lanthanum palladium silicide (La₃Pd₄Si₄) (#71) / r2SCAN / formation enthalpy -0.98 eV/atom
intermetallic ThAl₃(101̄1) slab (#194) / r2SCAN / WF 3.97 eV
intermetallic Y₂In (#194) / r2SCAN / surface energy γ of the lowest-energy face in its most stable termination 0.94 J m-2 / Φ (lowest-energy face, lowest-energy termination) 3.39 eV
intermetallic Cu₂HfGa(101̄6) slab (#194) / r2SCAN / WF 4.07 eV
Sb2TeS2 (R3m) / r2SCAN+rVV10 / volumetric mass density 5.38 g/cm^3 / energy above the convex hull of competing phases 44 meV/atom / cohesive energy 3.06 eV/atom
N₂O₃Zr₈ (#12) / r2SCAN / average volume per atom 14.8 A^3/atom
lanthanum indium antimonide (La₄InSb₂) (#122), (3 0 1) surface plane / r2SCAN+rVV10 / E_surf 0.98 J m-2
La2N2S (C2/c) / r2SCAN+rVV10 / magnetic moment per atom 0.00 μB per atom
wurtzite InAs (P63mc), interstitial H / the study of a defect (r2SCAN+rVV10, against HSE06's band edges) / ΔHf of the defect at EF = E_VBM + Eg/2 in its most favorable growth limit 1.51 eV
Cd₄Se₃Te (#121) / the study of doping limits (r2SCAN+rVV10, against HSE06's band edges) / p-type doping limit above the VBM -0.06 eV / n-type doping limit below the CBM -0.768 eV
BeCoGe₂P₄ (#82) / r2SCAN / volumetric mass density 3.84 g/cm^3 / cohesive energy 3.94 eV/atom
Pb2LuTaO6 (I4/m), (110) surface / HSE06, as a correction to r2SCAN (remark: from the mean of two faces 0.5 eV apart; about 0.7 eV more on a face of like energy; the crystal distorts in a learned potential) / EA (HSE06) 2.19 eV / IP (HSE06, most stable facet) 5.31 eV
Sb₂Sc₃Se(1 0 1̄) slab (#12) / r2SCAN / E_surf 0.51 J m-2
titanium selenide (Ti₅Se₄) (#87) / r2SCAN (remark: the magnetic order is undecided) / largest atomic magnetic moment 0.64 μB / saturation magnetisation μ_0M_s 0.00 T / magnitude of the spin polarization at the Fermi level 0.00 % / E(lowest non-FM order) − E(FM) -4 meV per magnetic atom
calcium platinum nitride (Ca₆Pt₂N) (#14) / r2SCAN / bulk modulus K 42 GPa
Al₇In₂₄P₃₂Sb (#215) / HSEsol / average volume per atom 24.0 A^3/atom